Calculated properties

With HSE06 hybrid DFT, we obtain for oxygen vacancy (V_O) close to the interface between amorphous HfO2 and amorphous InGa3Zn2O8 (a-InGa3Zn2O8 side, 4.1 Å from interface 1, local coordination 1 Ga + 2 In) (remark: one site in one model; one charge is only metastable; the glass itself may hold the carrier; a nearby site is lower; a lower structure may be missing; this method missed its lab check) a (+2/0) charge transition level above the VBM of amorphous HfO2 of 2.53 eV and a conduction band minimum of amorphous HfO2 minus the (+2/0) charge transition level of 3.03 eV.
Calculations on an O atom (bonded to 1 In, 2 Ga and 1 Zn; 2.68 Å from the defect) at an O vacancy holding one H (charge +1; as H on metal; the missing O was bonded to 2 In and 2 Zn; nearest metals Zn at 1.7 Å, Zn at 2.0 Å, In at 2.1 Å, In at 3.0 Å and In at 3.5 Å) in amorphous InGaZnO4 generated with a cooling rate of 270 K/ps with HSE06 on r²SCAN geometries (remark: such values missed their lab check; a learned potential made the glass) yield a ¹⁷O quadrupole coupling constant (C_Q) of 3.97 MHz.
With rev-vdW-DF2, we obtain for an ordered monolayer of the thiol C12H10S (R-SH → RS* + H*, R = biphenyl-4-yl, H* on a surface anion) on bare m-HfO2(001) surface (grafting density 3.79 molecules/nm², 2 per simulation cell) an average number of bonds to the surface of 2 per molecule and an average adsorbate–substrate bond length d(S–Hf) of 2.79 Å.
Calculations on Cu self-diffusion along the Σ13 (431)[-111] symmetric tilt grain boundary in fcc Cu with r2SCAN meta-GGA (remark: this method missed its lab check) yield an Ea along [-111], with any defect formation energy included of 1.12 eV, an Ea along [2-57], with any defect formation energy included of 1.12 eV and a change in diffusion activation energy from bulk to boundary (direction of lowest activation energy) of -0.84 eV.
Calculations on an In atom (bonded to 6 O; 3.86 Å from the defect) at an O vacancy (charge 0; the missing O was bonded to 1 In and 2 Ga; nearest metals Ga at 1.4 Å, Ga at 1.6 Å, In at 2.6 Å, In at 3.8 Å and In at 3.9 Å) in amorphous In-Ga oxide (In:Ga = 1:1) with LAK on r²SCAN geometries (remark: such values missed their lab check, which had only other elements; a learned potential made the glass) yield a ¹¹⁵In quadrupolar coupling constant C_Q of -177 MHz.
With rev-vdW-DF2, we obtain for Ti(HCl)(NH2)Cl* → Ti(NH2)Cl* + HCl* on N/Ti-terminated TiN(100) (remark: this method missed its lab check; freeing the products takes more than this barrier; a reactant or product has no intact minimum; further bonds break past the saddle) an activation barrier relative to the adsorbed reactant of 0.03 eV.
With r2SCAN meta-GGA, we obtain for Ta-site V in amorphous Ta4N5 (averaged over the different sites) (remark: a learned potential made the glass) an electrons lost by V according to Bader charge analysis of 1.45 e, a V_Bader(V) of 9.7 Å³, a magnetic moment of the vanadium atom, m(V) of 1.30 Bohr magnetons and a nearest-neighbour distance from V of 2.00 Å.
With r²SCAN+rVV10//rev-vdW-DF2, we obtain for the reaction SiF* + H* → HF* + Si* on Si-terminated C54-TiSi2(111) (remark: not checked against measurements; the surface itself rearranges) a reaction energy relative to isolated adsorbed species, without coadsorbate interactions of 1.35 eV.